Computed values

Sc3SeS3 (space group Cc) / G0W0@r2SCAN / τ_e at 2 eV (G₀W₀) 1.7 fs / G0W0 electron inelastic mean free path at 2 eV 0.2 nm / G0W0 electron inelastic mean free path at 5 eV 0.8 nm / inelastic lifetime τ of 2 eV holes in the G0W0 approximation 20.1 fs / hole IMFP at 2 eV (G0W0) 4.1 nm
GeTe3O8 (space group Ia-3) / r²SCAN / E_form -1.23 eV/atom
BeGa2O4 (space group P21/m), (10-1) surface / r²SCAN / γ_surf 0.77 J/m²
MnAl2GeO6 (space group R3) / r2SCAN+U / E_form -2.63 eV/atom